Relaxed structures from a DFT study of HfCp(NMe2)3 adsorbed on bare θ-TaN(0001), ending in Ta

They can include metastable forms and reference structures, such as a clean host or a free molecule. Learned potentials proposed many of the starting structures, and made any amorphous part.

A slab (C11H23HfN39Ta48), relaxed in r2SCAN+rVV10 with the first 36 atoms held:
122
Lattice="10.1499 0 0 -5.0749 8.79 0 0 0 33" pbc="T T F"
Ta 0 0 5
Ta 5.075 0 5
Ta 2.537 1.465 5
Ta 7.612 1.465 5
Ta 0 2.93 5
Ta 5.075 2.93 5
Ta -2.537 4.395 5
Ta 2.537 4.395 5
Ta 0 5.86 5
Ta 5.075 5.86 5
Ta -2.537 7.325 5
Ta 2.537 7.325 5
N 3.383 0 6.44
N 8.458 0 6.44
N 0.846 1.465 6.44
N 5.921 1.465 6.44
N -1.692 2.93 6.44
N 3.383 2.93 6.44
N 0.846 4.395 6.44
N 5.921 4.395 6.44
N -1.692 5.86 6.44
N 3.383 5.86 6.44
N -4.229 7.325 6.44
N 0.846 7.325 6.44
Ta 0 0 7.88
Ta 5.075 0 7.88
Ta 2.537 1.465 7.88
Ta 7.612 1.465 7.88
Ta 0 2.93 7.88
Ta 5.075 2.93 7.88
Ta -2.537 4.395 7.88
Ta 2.537 4.395 7.88
Ta 0 5.86 7.88
Ta 5.075 5.86 7.88
Ta -2.537 7.325 7.88
Ta 2.537 7.325 7.88
N 0.844 1.461 9.325
N 5.92 1.463 9.318
N 3.381 2.93 9.317
N 8.457 2.929 9.318
N 0.843 4.396 9.32
N 5.919 4.397 9.324
N -1.693 5.86 9.323
N 3.388 5.861 9.322
N 0.845 7.324 9.319
N 5.92 7.324 9.332
N -1.694 8.787 9.321
N 3.39 8.787 9.322
Ta 2.535 1.465 10.763
Ta 7.613 1.457 10.757
Ta -0.004 2.929 10.762
Ta 5.069 2.93 10.759
Ta 2.536 4.402 10.759
Ta 7.61 4.395 10.764
Ta 0 5.86 10.764
Ta 5.078 5.865 10.787
Ta -2.54 7.324 10.784
Ta 2.544 7.324 10.763
Ta -5.071 8.784 10.788
Ta 0 8.788 10.756
N 3.38 0.022 12.182
N 0.846 1.475 12.187
N 5.924 1.472 12.167
N 3.37 2.935 12.171
N 8.448 2.923 12.169
N 0.845 4.392 12.179
N 5.918 4.383 12.184
N -1.695 5.837 12.189
N 3.391 5.861 12.188
N 0.856 7.324 12.173
N 3.395 8.787 12.19
N 5.912 7.322 12.251
Ta 2.511 1.492 13.627
Ta 7.623 1.514 13.614
Ta 0.01 2.922 13.641
Ta 5.081 2.939 13.636
Ta 2.536 4.347 13.615
Ta 7.574 4.353 13.627
Ta 2.551 7.323 13.617
Ta 5.092 0.028 13.656
Ta -0.002 5.839 13.701
Ta -2.517 7.335 13.652
Ta -0.03 0.05 13.761
Ta 5.033 5.803 13.755
C 0.83 7.365 15.33
C -1.375 8.225 15.548
C -1.417 6.632 15.584
H 1.884 7.351 15.694
C 0.005 6.166 15.789
C 0.063 8.613 15.754
H 3.079 0.009 16.248
N -0.02 0.347 16.17
N 5.042 5.492 16.176
Hf -4.029 7.307 16.218
H 1.746 1.546 16.328
H 6.889 4.416 16.337
H 8.224 1.248 16.415
H 0.238 2.439 16.44
H 5.445 3.419 16.427
H 3.225 4.43 16.424
H -2.023 6.125 16.356
H 3.082 6.185 16.584
H 3.173 8.282 16.637
H 5.424 0.345 16.66
C 0.729 1.489 16.717
C 5.864 4.397 16.719
H 0.269 5.672 16.718
C 8.811 0.403 16.815
C 3.724 5.339 16.804
H 0.773 1.434 17.816
H 5.899 4.442 17.818
H 8.915 0.551 17.9
H 3.823 5.235 17.895
N -3.216 7.366 18.128
H -1.122 7.438 18.082
H 4.87 7.299 18.586
C -1.942 7.439 18.8
C 5.848 7.359 19.087
H -1.855 8.355 19.408
H -1.794 6.589 19.485
H -4.322 8.27 19.707
H 5.901 6.496 19.771

A slab (C11H23HfN39Ta48), relaxed in rev-vdW-DF2 with the first 36 atoms held:
122
Lattice="10.1844 0 0 -5.0922 8.8199 0 0 0 33.1122" pbc="T T F"
Ta 0 0 5.017
Ta 5.092 0 5.017
Ta 2.546 1.47 5.017
Ta 7.638 1.47 5.017
Ta 0 2.94 5.017
Ta 5.092 2.94 5.017
Ta -2.546 4.41 5.017
Ta 2.546 4.41 5.017
Ta 0 5.88 5.017
Ta 5.092 5.88 5.017
Ta -2.546 7.35 5.017
Ta 2.546 7.35 5.017
N 3.394 0 6.462
N 8.487 0 6.462
N 0.849 1.47 6.462
N 5.941 1.47 6.462
N -1.698 2.94 6.462
N 3.395 2.94 6.462
N 0.849 4.41 6.462
N 5.941 4.41 6.462
N -1.698 5.88 6.462
N 3.394 5.88 6.462
N -4.243 7.35 6.462
N 0.849 7.35 6.462
Ta 0 0 7.907
Ta 5.092 0 7.907
Ta 2.546 1.47 7.907
Ta 7.638 1.47 7.907
Ta 0 2.94 7.907
Ta 5.092 2.94 7.907
Ta -2.546 4.41 7.907
Ta 2.546 4.41 7.907
Ta 0 5.88 7.907
Ta 5.092 5.88 7.907
Ta -2.546 7.35 7.907
Ta 2.546 7.35 7.907
N 5.941 1.47 9.348
N -1.698 2.939 9.35
N 3.392 2.94 9.349
N 0.849 7.348 9.35
N 0.847 1.466 9.357
N 0.846 4.412 9.352
N 5.939 4.413 9.355
N -1.699 5.881 9.355
N 3.4 5.881 9.354
N -4.244 7.349 9.364
N -1.701 8.817 9.352
N 3.402 8.817 9.354
Ta 2.543 1.471 10.799
Ta 7.641 1.462 10.794
Ta -0.003 2.939 10.8
Ta 5.086 2.941 10.795
Ta 2.544 4.418 10.797
Ta 7.636 4.41 10.8
Ta -0.001 5.881 10.801
Ta 5.095 5.885 10.823
Ta -2.549 7.348 10.821
Ta 2.552 7.35 10.8
Ta -5.087 8.813 10.827
Ta 0 8.819 10.787
N 3.395 0.024 12.216
N 0.851 1.48 12.231
N 5.947 1.479 12.202
N 3.381 2.946 12.213
N 8.479 2.934 12.207
N 0.846 4.41 12.222
N 5.937 4.399 12.222
N -1.698 5.858 12.229
N 3.4 5.881 12.229
N 0.855 7.35 12.212
N 3.408 8.816 12.235
N 5.933 7.344 12.292
Ta 5.117 0.029 13.678
Ta 2.527 1.489 13.67
Ta 7.65 1.522 13.659
Ta 0.008 2.937 13.684
Ta 5.102 2.948 13.677
Ta 2.535 4.361 13.66
Ta 7.604 4.366 13.667
Ta 2.561 7.346 13.662
Ta -2.521 7.373 13.701
Ta 10.158 0.041 13.812
Ta 5.045 5.824 13.794
Ta -0.014 5.863 13.759
C 0.832 7.42 15.381
C -1.35 8.343 15.594
C -1.441 6.765 15.667
H 1.896 7.385 15.746
C 0.101 8.697 15.788
C -0.027 6.243 15.851
N 0.003 0.34 16.193
N 5.065 5.48 16.204
H 3.114 0.138 16.262
H 1.741 1.598 16.328
Hf -4.025 7.302 16.262
H 5.539 3.405 16.437
H 6.956 4.463 16.366
H 8.239 1.168 16.466
H 0.197 2.448 16.476
H 3.269 4.366 16.459
H -2.034 6.295 16.49
H 3.079 6.132 16.601
H 5.504 0.423 16.683
C 0.726 1.504 16.739
C 5.921 4.403 16.744
H 3.25 8.224 16.7
C 3.746 5.298 16.836
H 0.234 5.742 16.788
C 8.874 0.346 16.865
H 0.793 1.442 17.845
H 5.949 4.438 17.853
H 3.846 5.208 17.937
H 8.991 0.505 17.955
N -3.271 7.39 18.216
H -1.168 7.561 18.166
H 4.847 7.256 18.697
C -1.995 7.522 18.887
C 5.833 7.35 19.189
H -1.951 8.447 19.501
H -1.805 6.673 19.579
H -4.388 8.269 19.813
H 5.928 6.487 19.882

A slab (C11H23HfN39Ta48), relaxed in vdW-DF2 with the first 36 atoms held:
122
Lattice="10.427 0 0 -5.2135 9.03 0 0 0 33.9009" pbc="T T F"
Ta 0 0 5.136
Ta 5.214 0 5.136
Ta 2.606 1.505 5.136
Ta 7.82 1.505 5.136
Ta 0 3.01 5.136
Ta 5.214 3.01 5.136
Ta -2.606 4.515 5.136
Ta 2.606 4.515 5.136
Ta 0 6.02 5.136
Ta 5.213 6.02 5.136
Ta -2.606 7.525 5.136
Ta 2.606 7.525 5.136
N 3.475 0 6.616
N 8.689 0 6.616
N 0.869 1.505 6.616
N 6.083 1.505 6.616
N -1.738 3.01 6.616
N 3.475 3.01 6.616
N 0.869 4.515 6.616
N 6.083 4.515 6.616
N -1.738 6.02 6.616
N 3.475 6.02 6.616
N -4.345 7.525 6.616
N 0.869 7.525 6.616
Ta 0 0 8.095
Ta 5.214 0 8.095
Ta 2.606 1.505 8.095
Ta 7.82 1.505 8.095
Ta 0 3.01 8.095
Ta 5.214 3.01 8.095
Ta -2.606 4.515 8.095
Ta 2.606 4.515 8.095
Ta 0 6.02 8.095
Ta 5.213 6.02 8.095
Ta -2.606 7.525 8.095
Ta 2.606 7.525 8.095
N 0.867 1.5 9.578
N 6.081 1.502 9.571
N 3.474 3.01 9.569
N 8.687 3.009 9.569
N 0.867 4.517 9.571
N 6.081 4.519 9.577
N -1.74 6.022 9.577
N 3.481 6.022 9.576
N -4.344 7.524 9.59
N 0.868 7.524 9.573
N -1.74 9.025 9.576
N 3.482 9.026 9.576
Ta 7.82 1.493 11.05
Ta 5.208 3.01 11.049
Ta 2.606 4.525 11.05
Ta 2.605 1.502 11.054
Ta -0.006 3.008 11.051
Ta 7.818 4.517 11.055
Ta -0.001 6.022 11.057
Ta 5.219 6.027 11.087
Ta -2.608 7.524 11.091
Ta 2.613 7.524 11.06
Ta -5.208 9.021 11.088
Ta -0.001 9.025 11.055
N 3.476 0.016 12.517
N 0.869 1.515 12.504
N 6.078 1.505 12.491
N 3.46 3.018 12.481
N 8.675 2.999 12.481
N 0.865 4.513 12.494
N 6.082 4.502 12.504
N -1.738 6.001 12.517
N 3.487 6.025 12.515
N 0.875 7.525 12.502
N 3.489 9.021 12.517
N 6.081 7.523 12.598
Ta 2.572 1.549 13.983
Ta 7.826 1.563 13.98
Ta 0.008 2.995 13.997
Ta 5.221 3.02 13.994
Ta 2.606 4.455 13.979
Ta 7.781 4.466 13.983
Ta 2.628 7.523 13.994
Ta 5.229 0.038 14.062
Ta 0.012 5.98 14.072
Ta 5.17 5.962 14.149
Ta -2.574 7.527 14.072
Ta 10.39 0.051 14.151
C 0.893 7.533 15.823
C -1.346 6.766 16.072
C -1.334 8.324 16.072
C 0.084 6.3 16.207
H 1.94 7.528 16.174
C 0.096 8.77 16.204
N -0.06 0.344 16.716
N 5.144 5.655 16.718
Hf -4.202 7.511 16.718
H -1.987 8.883 16.744
H -1.994 6.219 16.759
H 1.77 1.465 16.896
H 6.981 4.544 16.899
H 8.493 1.347 16.981
H 0.31 2.438 17
H 5.525 3.56 16.987
H 3.278 4.637 16.978
H 5.607 0.344 17.056
H 0.373 5.71 17.071
H 3.178 6.397 17.113
H 3.197 8.616 17.118
C 9.019 0.453 17.348
C 0.751 1.472 17.281
C 5.959 4.527 17.278
C 3.795 5.535 17.346
H 9.111 0.538 18.44
H 0.786 1.41 18.378
H 5.988 4.58 18.376
H 3.883 5.451 18.438
H -1.232 7.523 18.589
N -3.352 7.517 18.666
H 5.017 7.507 19.248
C -2.037 7.531 19.32
C 6.018 7.522 19.697
H -1.908 6.655 19.977
H -1.914 8.426 19.951
H -4.355 8.419 20.334
H 6.088 6.643 20.357
